DFT results

Calculations on Cr_B in B1 N1 in F-43m (charge +1, 2 unpaired electrons, no free-carrier scattering) with r2SCAN + T-matrix and Boltzmann transport (remark: this method missed its lab check on dopants that give free carriers; the defect's scattering is probably a little low; leaves out scattering by the defect's spin or reorientation) yield a lattice thermal conductivity at 300 K (1e17 defects/cm³) of 811 W/(m K), a lattice thermal conductivity at 300 K (1e18 defects/cm³) of 784 W/(m K), a lattice thermal conductivity at 300 K (1e19 defects/cm³) of 657 W/(m K), a lattice thermal conductivity at 300 K (1e20 defects/cm³) of 358 W/(m K) and a lattice thermal conductivity at 300 K (1e21 defects/cm³) of 117 W/(m K).

With r2SCAN + T-matrix and Boltzmann transport, we obtain for N_i in zincblende BP (charge +1, no free-carrier scattering) (remark: this method missed its lab check on dopants that give free carriers) a lattice thermal conductivity at 300 K (1e17 defects/cm³) of 471 W/(m K), a lattice thermal conductivity at 300 K (1e18 defects/cm³) of 455 W/(m K), a lattice thermal conductivity at 300 K (1e19 defects/cm³) of 365 W/(m K), a lattice thermal conductivity at 300 K (1e20 defects/cm³) of 189 W/(m K) and a lattice thermal conductivity at 300 K (1e21 defects/cm³) of 70.5 W/(m K).

Calculations on H_C in 4H-SiC in P63mc (4H polytype, quasi-cubic (k) C site, charge +1, H relaxed off the site, no free-carrier scattering, 1e20 defects/cm³, averaged over directions) with r2SCAN + T-matrix and Boltzmann transport (remark: this method missed its lab check on dopants that give free carriers; the defect's scattering is probably a little low) yield a lattice thermal conductivity at 300 K (free paths limited by boundaries to 20 nm) of 23.4 W/(m K), a lattice thermal conductivity at 300 K (free paths limited by boundaries to 100 nm) of 44.9 W/(m K) and a lattice thermal conductivity at 300 K (free paths limited by boundaries to 1000 nm) of 66.6 W/(m K).

With PBEsol (partly with r2SCAN force constants) + T-matrix and Boltzmann transport, we obtain for Cl_P in cubic AlP (charge +2, no free-carrier scattering, 1e20 defects/cm³) (remark: the same calculation in r2SCAN missed its lab check on dopants that give free carriers; the defect's scattering is probably a little low) a lattice thermal conductivity at 300 K (free paths limited by boundaries to 20 nm) of 9.69 W/(m K), a lattice thermal conductivity at 300 K (free paths limited by boundaries to 100 nm) of 18.5 W/(m K) and a lattice thermal conductivity at 300 K (free paths limited by boundaries to 1000 nm) of 29.7 W/(m K).